Computed values

## otherwise H-passivated Si(110) surface, reaction GeH3SiH3(g) → GeH2SiH3* + H* (dissociative adsorption) at two bonded surface atoms (bare Si and bare Si), 1.25 nm² cell
HSE06-D3(BJ)//r2SCAN+rVV10 with a CCSD(T) cluster correction results
remark: r2SCAN+rVV10 missed its lab check on barriers
activation barrier (from the adsorbed state): 0.43 eV
transition-state energy (relative to the separated reactants): -0.08 eV
reverse barrier: 2.59 eV
overall barrier (largest rise from any state to a later one): 0.43 eV

## α-cristobalite SiO2(101) with 4.9 single silanols per nm², etch step (*O)3ZrF + HF(g) → (*O)2ZrF2···*OH (HF adding across the Zr-O back bond; Zr in place of the reacting Si atom), 1.63 nm² cell
HSE06-D3(BJ)//r2SCAN+rVV10 with a CCSD(T) cluster correction results
remark: r2SCAN+rVV10 missed its lab check on barriers; a lower adsorbed state, with the proton already passed, may exist; a lower path may exist
activation barrier (from the adsorbed state): 0.48 eV

## a-HfO2 with an OH site density of 6.7 sites/nm², reaction HexSH → C6H13S* + H* (by S-H scission; HexSH = hexanethiol), 1.19 nm² cell
optB88-vdW//r2SCAN+rVV10 results
remark: r2SCAN+rVV10 missed its lab check on barriers; one patch of a glass that a learned potential made; other bonds change too
activation barrier (from the adsorbed state): 0.47 eV
transition-state energy (relative to the separated reactants): -0.90 eV

## H-terminated Si(110) except at the reaction site, reaction BH3(g) → BH2* + H* (dissociative adsorption; BH2 goes to the Ge atom and H to the Si atom) at two bonded surface atoms (bare Si and bare Ge), 1.25 nm² cell
RPBE//r2SCAN+rVV10 results
remark: r2SCAN+rVV10 missed its lab check on barriers
activation barrier (from the adsorbed state): 0.10 eV
transition-state energy (relative to the separated reactants): -0.93 eV
reverse barrier: 0.30 eV

## amorphous Si3N4 with 4.3 NH2 and 4.3 NH per nm², reaction Ru(C6H6)(chd) → Ru(C6H6)* + chd (Ru(C6H6)(chd) = (benzene)(1,3-cyclohexadiene)ruthenium), 1.16 nm² cell
r2SCAN+rVV10 results
remark: this method missed its lab check on barriers; a lower path may exist; from a constrained structure, not a true saddle; its edge-sharing tetrahedra may be unusually reactive; one patch of a glass that a learned potential made; the slab has a lower form
activation barrier (from the adsorbed state): 2.73 eV
transition-state energy (relative to the separated reactants): 1.82 eV

## clean W(110) surface, reaction SiH2(NEt2)2 → SiH2(NEt2)* + NEt2* (SiH2(NEt2)2 = bis(diethylamino)silane), 1.13 nm² cell
r2SCAN+rVV10 results
remark: this method missed its lab check on barriers; crowded by its periodic images
activation barrier (from the adsorbed state): 0.41 eV
transition-state energy (relative to the separated reactants): -3.66 eV

## clean Pt(111) surface, reaction Mo(cht)(CO)3 → C10H7MoO3* + H* (by C-H scission; Mo(cht)(CO)3 = tricarbonyl(cycloheptatriene)molybdenum), 1.07 nm² cell
rev-vdW-DF2//r2SCAN+rVV10 results
remark: r2SCAN+rVV10 missed its lab check on barriers; a lower, reacted state exists; crowded by its periodic images; its electronic state is in doubt; the adsorbed molecule has a nearly broken bond
activation barrier (from the adsorbed state): 1.16 eV

## clean Ru(0001) surface, reaction tBuCOOH → C5H9O2* + H* (by C-H scission; tBuCOOH = pivalic acid), 1.01 nm² cell
rev-vdW-DF2//r2SCAN+rVV10 results
remark: r2SCAN+rVV10 missed its lab check on barriers
activation barrier (from the adsorbed state): 0.95 eV
transition-state energy (relative to the separated reactants): -0.10 eV